DFT results

| Formula | Space group | Case | Theory | Energy given off on taking up H2O [eV per molecule] | Mass that the first step takes up as H2O [%] |
|---|---|---|---|---|---|
| CaLaH$_{5}$ | No. 160 | species: H2O | DFT-r2SCAN | 1.96 | 9.8 |